compound	space group	functional	result
orthorhombic ZnSr₂SbAs	Cmc2₁, No. 36	r²SCAN+rVV10	average Sr Bader charge 1.40 e; average Zn Bader charge 0.27 e; average Sb Bader charge -1.51 e; average As Bader charge -1.56 e
Ag3ZrTe4	P-43m	r²SCAN+rVV10	average Ag Bader charge 0.00 e; average Zr Bader charge 1.68 e; average Te Bader charge -0.42 e
tetragonal Cu₂Ni₉Y	P4/mbm, No. 127	r2SCAN meta-GGA	average Y Bader charge 1.77 e; average Ni Bader charge -0.20 e; average Cu Bader charge 0.01 e
hexagonal Al₅Sr₅Sb	P-6m2, No. 187	r2SCAN meta-GGA	average Sr Bader charge 1.25 e; average Al Bader charge -0.83 e; average Sb Bader charge -2.11 e